Computed values

PBEsol run on cubic SnAgSc (space group #216) finished: formation energy = -0.50 eV atom⁻¹
rVV10 run on monoclinic SrBaGe4As4 (space group #10) finished: formation energy = -0.44 eV atom⁻¹
r²SCAN run on monoclinic Mo5Ti (space group #12) finished: unit-cell parameter a = 9.442 Å, unit-cell parameter b = 4.454 Å, lattice constant c = 5.434 Å, density = 9.362 g/cm^3, mean NN distance = 2.702 Å, ∠(a, c) of the conventional cell = 125.0 °
LDA+SOC run on Na2MgSiSe4 (space group I-42m) finished: V/N = 21.6 Å^3/atom
r²SCAN run on CdGaSn2 (space group P4/mmm) finished: density = 7.317 g/cm^3, mean NN distance = 3.137 Å, unit-cell parameter a = 3.366 Å, lattice constant c = 8.405 Å, ⟨dNN⟩ (Cd site, 12-fold coordination) = 3.292 Å
r²SCAN+D3(BJ) run on Al2Te3 (space group Cc), at 2 GPa finished: static dielectric constant = 9.9
LDA run on trigonal ScLiTe2 (space group #164) finished: isotropic shear modulus μ (Hill approximation) = 29.42 GPa, Hill-averaged Young's modulus = 71.62 GPa, C11 = 85.84 GPa, C12 = 28.58 GPa, C13 = 21.47 GPa
r²SCAN run on monoclinic AlGaIn2Sb3P (space group #8) finished: formation energy = -0.26 eV atom⁻¹
PET-OMat-S (machine-learned potential) run on tetragonal NiNbGe (space group #129) finished: isotropic shear modulus μ (Hill approximation) = 84.08 GPa, Hill-averaged Young's modulus = 218.8 GPa, C11 = 261.7 GPa, C12 = 144.5 GPa, C13 = 134.7 GPa, C33 = 298.9 GPa
PBEsol run on rhombohedral ScLaPS (space group #160) finished: Debye temperature (elastic) = 395.8 K
PBEsol run on SrCaSF2 (space group P4/mmm), 2 + 2 superlattice finished: hole effective mass (harmonic mean over directions) = 0.916 m_e
r²SCAN+D3(BJ) run on Na2TeO3 (space group P321) finished: formation energy = -1.60 eV atom⁻¹; vs experimental value: Na2TeO3 (P21/c): formation enthalpy = -1003 kJ/mol, or -1.733 eV/atom
r²SCAN run on Pb2ZnSn3Se6 (space group C2/m) finished: hole effective mass (harmonic mean over directions) = 0.270 m_e
r²SCAN run on monoclinic AlScCs2Te4 (space group #5) (remark: doubtful) finished: conduction-band effective mass = 1.91 m_e
r²SCAN run on orthorhombic BiCaO2I (space group #63) finished: conduction-band effective mass = 0.61 m_e
HSE06 run on monoclinic WYMgBaO6 (space group #8) finished: mean density of states in a window of roughly ±0.2 eV centred on EF = 0.293 states/eV per atom, isotropic shear modulus μ (Hill approximation) = 71.50 GPa, Hill-averaged Young's modulus = 184.1 GPa, Voigt-Reuss-Hill Poisson ratio ν_VRH = 0.287, polycrystalline longitudinal sound velocity = 5.999 km/s, shear sound speed (polycrystalline) = 3.278 km/s